transition-state theory on PBEsol with r²SCAN+rVV10's prefactor predicts that a single indium adatom at an A-type step, with its square microfacet, on Al(111) (remark: the same calculation in r2SCAN+rVV10 missed its lab check on barriers; only a scale, as the barrier is under 3 kT) has a single-path rate of terrace migration by hopping at 25 °C of 4.6e+11 s⁻¹, a single-path rate of terrace migration by hopping at 100 °C of 5.4e+11 s⁻¹, a single-path rate of terrace migration by hopping at 250 °C of 6.4e+11 s⁻¹ and a single-path rate of terrace migration by hopping at 400 °C of 7e+11 s⁻¹.
HSE06//r²SCAN+rVV10 gives the Si0.5Ge0.5(100)-(2×1):H surface (one H on each dimer atom) with 19.6 O per nm² then adsorbed (1.23 nm² cell) (remark: a rebuilt layer, which a real surface needn't reach; one random arrangement of the alloy; r2SCAN+rVV10 missed its lab check on level shifts) a CBM of the slab's upper half vs. vacuum of -3.91 eV.
harmonic transition-state theory on optB88-vdW//rev-vdW-DF2 predicts that the reaction Mo(NH3)I3* → MoI3* + NH3* on Mo/N-terminated β-Mo2N(001) (remark: the same calculation in rev-vdW-DF2 missed its lab check on barriers; close to its periodic image, so may depend on the cell's size; no saddle, as the path falls straight to the products; further bonds break past the saddle) has a lg(k_fwd/s⁻¹) at 200 °C of 10.1, a lg(k_fwd/s⁻¹) at 300 °C of 10.6 and a lg(k_fwd/s⁻¹) at 400 °C of 10.9.
a mean-field microkinetic model on rev-vdW-DF2 (worse than guessing on published processes) gives the CoSi2 film grown by thermal ALD from sequential Co2(CO)8 and SiH3N(CH3)2 exposures, in that order, on Si-terminated CoSi2(111) (doses: 10 Pa for 2 s then 100 Pa for 10 s, with 5 s purges) (remark: this model missed its lab check; growth from the precursor alone may be false; the model has no sink for the precursor's carbon, so any that stays limits growth; saturation is unsure, as dense layers rebuild the surface; no growth of CoSi2, with solid C favoured; that may be false, as this functional puts deposition too far uphill) a net Co growth per cycle at 200 °C of 0.0079 atoms/nm² and a net Si growth per cycle at 200 °C of 0.016 atoms/nm².
ωB97M-V/C-PCM//B3LYP-D4 predicts that the aqueous cleavage of the Si-O bond of SiF-O at a corner of the cube Si8O12, whose other corners bear H (a cluster model of SiO2) by HF (3 further explicit waters, etchant at 1 mol/L, associative path) (remark: this method missed its lab check) has a Gibbs free energy of the product complex relative to the separated reactants at 25 °C of 28.3 kJ mol⁻¹.
transition-state theory on HSE06-D3(BJ)//r²SCAN+rVV10 predicts that the etch step (*N)2(*NH)Si(OH) + HCl(g) → (*N)2(*NH)SiCl + H2O(g) (HCl replacing OH) on NH2/NH-terminated β-Si3N4(0001) (6.0 NH2/nm², 6.0 NH/nm²) (1.50 nm² cell) (remark: r2SCAN+rVV10 missed its lab check on barriers; a higher saddle may lie on the way; a proton is already shared or passed in the adsorbed state) has a base-10 logarithm of the first-order rate constant in s⁻¹ for reaction of the adsorbed reactant at 25 °C of -28.2, a base-10 logarithm of the first-order rate constant in s⁻¹ for reaction of the adsorbed reactant at 250 °C of -10.3 and a base-10 logarithm of the first-order rate constant in s⁻¹ for reaction of the adsorbed reactant at 600 °C of -0.8.
TASK on r²SCAN geometries gives Zn-site-doped ZnO (P63mc, [Re]/([Re]+[Zn]) = 2.78%, N_Re = 1.2×10²¹ cm⁻³) (periodic array of neutral dopants, at the undoped r2SCAN lattice, site symmetry 1, no spin-orbit coupling) (remark: not checked against measurements; another form is close in energy, and other methods may prefer it; one dopant per cell can't show mixed charge states) a number of free carriers per dopant atom in the host bands of 0.00.
DD-RSH-CAM gives a copper-for-zinc substitution in ordered Mg0.125Zn0.875Se in F-43m (an ordered alloy, on the 4b site with 4 Se neighbours at a mean 2.47 Å) a minimum Cu–Se interatomic distance in charge state 0 of 2.43 angstrom, a Cu displacement from the ideal lattice site, charge state 0 of 0.01 angstrom, a minimum Cu–Se interatomic distance in charge state -1 of 2.45 angstrom and a Cu displacement from the ideal lattice site, charge state -1 of 0.01 angstrom.
harmonic transition-state theory on RPBE//rev-vdW-DF2 predicts that the reaction cyclo[C(CH2CH3)(O)CHCHCHCH]* + O* → cyclo[C(CH2CH3)(O)CHCCHCH]* + OH* on Ir(100) (remark: the barrier may be too low, as DFT didn't follow the whole path) has a log10(kf/s⁻¹) at 200 °C, per site at unit coverages of 0.9, a log10(kf/s⁻¹) at 300 °C, per site at unit coverages of 3.0, a log10(kf/s⁻¹) at 400 °C, per site at unit coverages of 4.5 and a log₁₀(k_−1/s⁻¹), reverse step, per site with θ = 1 for each reacting adsorbate, T = 300 °C of 5.4.
r²SCAN+rVV10 on r²SCAN geometries predicts that an interstitial Ga atom in a-SiO2 with an OH:Si ratio of 1:6 (charge +3, Fermi level at mid-gap, mean over cells' lowest sites) (remark: not checked against measurements; the glass is a bond-switching model) has an E_sol vs. bulk Ga of 5.51 eV and a solution energy relative to a free Ga atom of 2.48 eV.
r²SCAN+rVV10 predicts that the reaction Si-O + H2S → Si-SH + H-O of one molecule with one Si-O bond in a-Si2N2O (at one 1.61 Å bond picked as typical, with the attacked Si bonded to 1 O and 3 N, and the leaving O to 2 Si at an angle of 163° to the bond) (remark: this method missed its lab check on reaction energies; a learned potential made the glass; other bonds change too) has a reaction energy relative to the gas-phase molecule and the pristine glass (negative = exothermic) of 2.81 eV.
RPBE predicts that a tungsten-for-tantalum substitution next to a tantalum vacancy defect in theta-tantalum nitride (in the lowest form on its migration path) (remark: a rival form or path lies close; not checked against measurements) has a trace of the relaxation volume tensor of -5.4 Å³.
HSE06 on r²SCAN+rVV10 geometries gives polar o-Hf0.5Zr0.5O2 with 6.25% of the cations replaced by Al and 1.56% of the O sites left vacant as compensation ((001) film at +1% biaxial strain, one quasi-random Hf15Zr15Al2O63 cell, uniform polarization reversal with the polar and spacer layers swapping roles) (remark: not checked against measurements; may be too low, as this method's own top may lie elsewhere) an energy barrier for polarization reversal of 11.7 meV per formula unit.
r2SCAN meta-GGA predicts that a Zn atom (bonded to 4 O; 3.61 Å from the defect) at an O vacancy (charge +2; the missing O was bonded to 1 Ga and 2 Zn; nearest metals Zn at 2.2 Å, Zn at 2.3 Å, Ga at 2.7 Å, Ga at 3.1 Å and Zn at 3.3 Å) in amorphous Ga-Zn-O with Ga:Zn = 1:5 (remark: not checked against measurements; a learned potential made the glass; includes a lasting rearrangement of the glass; without the cell's charged background, about 0.2 eV higher per unit of positive charge; with the core hole its sign may differ) has a Zn 1s BE shift (initial state only) vs. mean Zn BE of the defect-free film of -0.09 eV and a change in the atom's initial-state Zn 1s binding energy on introducing the defect of -0.24 eV.
rev-vdW-DF2 predicts that cleavage of chlorine from surface-bound Al(C2H5)Cl2, with Al(C2H5)Cl and Cl both staying adsorbed, on NiAl(100) terminated by aluminum has a length of the breaking Al-Cl bond in the transition state of 3.24 angstrom, an absolute value of the transition-state imaginary frequency, frozen slab of 86 cm-1, a net Bader charge of the adsorbate at the transition state of -1.47 e and a ΔZPE‡ (forward) of -0.02 eV.
r²SCAN+rVV10 gives the etch step (*O)3Si(OH) + HF(g) + HF(g) → (*O)2SiF(OH) + *OH + HF(g) (HF breaking the Si-O back bond, with a second HF as the proton's relay) on trimethylsilylated amorphous SiO2 (2.1 OSi(CH3)3 nm⁻², 2.1 OH nm⁻²) (at the Si that starts bonded to O at 1.60, O at 1.61, O at 1.62 and O at 1.65 Å, whose 1.60 Å bond breaks, 1.45 nm² cell) (remark: this method missed its lab check on barriers; a better way to the gas may need less; a higher saddle may lie on the way; one patch of a glass that a learned potential made; one site of one small amorphous model) an overall barrier height (greatest energy of any state above any preceding one, desorption steps included) of 1.60 eV.